DFT results

gaseous MoO2Cl2(py)⁺, doublet, rearranged, cation of: dichlorodioxo(pyridine)molybdenum by ωB97X-D3(BJ) → lowest Hirshfeld atomic spin density among the O atoms -0.03, maximum Hirshfeld spin population on a single O atom 0.04, lowest Hirshfeld atomic spin density among the Cl atoms 0.05, maximum Hirshfeld spin population on a single Cl atom 0.11
gaseous CF3OO, name: trifluoromethylperoxyl radical by ωB97X-D3(BJ) → lowest Hirshfeld atomic spin density among the O atoms 0.25, maximum Hirshfeld spin population on a single O atom 0.73